{"formula": "PdAl", "sg": "P213", "case": "(201) surface, outer planes as cut: Al/Al/Pd/Pd at depths of 0.0/0.3/0.5/0.7 Å", "xc": "RPBE//rev-vdW-DF2", "remark": "not checked against measurements", "work function Φ [eV]": 4.28}
{"formula": "HZO", "sg": "Pc, #7", "case": "lanthanum substitutional on zirconium (LaZr), polar orthorhombic phase, Hf and Zr in alternate (001) planes, charge 0, spin 1/2, about C1 symmetry, nucleus: O with 1 Hf at 2.08 Å, 1 O at 2.08 Å, 1 Zr at 2.12 Å and 1 La at 2.32 Å, with the most spin", "xc": "DD-PBE0 on HSE06 geometries", "remark": "a lower, rearranged state exists", "¹⁷O hyperfine coupling (A_xx + A_yy + A_zz)/3 [MHz]": -54.8, "anisotropic part b of the ¹⁷O hyperfine interaction (A∥ = a_iso + 2b) [MHz]": -85.2, "C_Q(¹⁷O) [MHz]": -8.79, "local spin population from Voronoi analysis [electrons]": 0.518}
{"formula": "As_Se in free-standing monolayer 1T-ZrSe2", "xc": "r²SCAN+rVV10", "remark": "depends on the cell's size; one charge is never the lowest in HSE06 (negative U); such values missed their lab check", "(+/0) level relative to the valence band maximum [eV]": -0.10, "(+/0) level's depth below the conduction band minimum [eV]": 0.94, "charge-state transition energy E(+1/0) on the absolute vacuum scale [eV]": -6.09}
{"formula": "the gas-phase reaction HfI4 + C6H5OH → Hf(OC6H5)I3 + HI", "case": "second reactant: a molecular model of a phenolic hydroxyl; surface modeled: an oxidised carbon mask, or a resist", "xc": "PBE0-D3(BJ)//ωB97X-D3(BJ)", "remark": "not checked against measurements", "enthalpic barrier at 298 K from infinitely separated reactants along the singlet reaction path [kJ mol⁻¹]": 9.5}